First-principles data

| Crystal | System | Functional | Remark | Result |
|---|---|---|---|---|
| gaseous InMe2(nBu) | name: butyldimethylindium | CCSD(T)//ωB97X-D3(BJ) | not checked against measurements | IE_v 8.59 eV; adiabatic ionization energy (AIE) 7.57 eV; adiabatic EA 0.32 eV; vertical detachment energy of the anion 1.02 eV |
| gaseous MnCp(CO)(N2) | name: carbonyl(cyclopentadienyl)(dinitrogen)manganese | B2GP-PLYP-D3(BJ)//ωB97X-D3(BJ) | not checked against measurements; a ground state's spin is unsure; spin-contaminated | IE_v 6.55 eV; adiabatic ionization energy (AIE) 6.04 eV; VEA 0.13 eV; adiabatic EA 0.50 eV |
| gaseous Rh(iPr-amd)(C2H4) | name: (N,N'-diisopropylacetamidinato)(ethylene)rhodium | r2SCAN-D4//ωB97X-D3(BJ) | not checked against measurements | IE_v 6.36 eV; adiabatic ionization energy (AIE) 6.15 eV; VEA 0.30 eV; adiabatic EA 0.89 eV; vertical detachment energy of the anion 1.49 eV |
| gaseous SeMe(NiPr2) | name: (diisopropylamido)(methyl)selenium | CCSD(T)//ωB97X-D3(BJ) | not checked against measurements | IE_v 7.87 eV; AEA (anion consists of loosely bound fragments) 0.19 eV; anion VDE (anion is a weakly bound complex of fragments) 2.16 eV |